First-principles data

| compound | system | functional | remark | quadrupole coupling C_Q of ¹⁷O [MHz] |
|---|---|---|---|---|
| reduced-density amorphous InGaZnO4 (ρ = 5.53 g cm⁻³) | O atom (bonded to 1 In and 2 Ga; 3.08 Å from the defect) at interstitial H (charge +1; as a hydroxyl; nearest metals Zn at 2.5 Å, Ga at 2.5 Å, Zn at 2.5 Å, Ga at 2.7 Å and Zn at 3.0 Å) | HSE06 on r²SCAN geometries | such values missed their lab check; a learned potential made the glass | 5.71 |